| compound | space group | system | functional | remark | result |
|---|---|---|---|---|---|
| purple gold (AuAl2) | - | Ag substituting for Au (AgAu), 1 in 8 | vdW-DF-C09 | - | electronic density of states near the Fermi level (within about 0.4 eV) 0.291 states/eV per atom |
| tin zirconium niobium sulfide SnZrNb2S8 | No. 156 | neutral S vacancy (VS) (site 3 of 8), 48-atom cell, from the pure elements | MACE-MPA-0 (machine-learned potential) | doubtful: it includes the strain energy of another functional's geometry | E_f 2.57 eV |
| Mg-Cu-Ag-Zn compound MgCuAgZn6 | No. 8 | - | r2SCAN | - | electronic density of states near the Fermi level (within about 0.4 eV) 0.256 states/eV per atom |
| Pb2HgO2Cl2 (110) surface | No. 12 | 11.0 Å film | r2SCAN | - | average nearest-neighbor distance 2.363 Å; film thickness measured between the outermost atomic centers 10.21 Å; minimum interatomic distance 2.028 Å |
| Ca2Li8As3P | No. 6 | - | HSE06 | doubtful: it includes the strain energy of another functional's geometry | excess enthalpy over a mechanical mixture of R-3m CaLi4P2 and R-3m CaLi4As2 1.986 meV/atom |
| Y-Ti-Ga compound YTi2Ga2 | No. 139 | (100) face, 6.0 Å film | PBEsol | - | specific surface energy 1.84 J/m2 |
| Sn2InSbTe5 | No. 36 | freestanding sheet, 1 layer | vdW-DF-C09 | - | E_vac − E_VBM 4.65 eV |
| iron nickel boride FeNiB | No. 51 | neutral Fe vacancy (VFe) (11-fold site), 36-atom cell | PBEsol | - | electronic density of states near the Fermi level (within about 0.4 eV) 0.817 states/eV per atom; spin polarization near the Fermi level -41.32 %; total spin magnetic moment of the cell 23.11 Bohr magnetons; largest single-site spin moment (m_max) 2.200 Bohr magnetons |
| CsHgInCl6 | P312 | (11-20) surface, 13.5 Å film | PBEsol | - | specific surface energy 0.11 J/m2 |
| KCrS2 | R3m | Mg substituting for Cr, 1 in 7 | r2SCAN | - | total spin magnetic moment of the cell 17 Bohr magnetons; largest single-site spin moment (m_max) 2.920 Bohr magnetons |
| Nb-Pd compound NbPd | No. 12 | - | r2SCAN | - | cell length a 9.247 Å; lattice parameter b 2.860 Å; length of lattice vector c 5.066 Å; ρ 10.08 g/cm^3; average nearest-neighbor distance 2.694 Å; β (conventional cell) 101.4 ° |
| titanium rhodium phosphide TiRhP | No. 189 | (10-10) face, 16.2 Å film | HSEsol | - | calculated energy band gap 0.00 eV |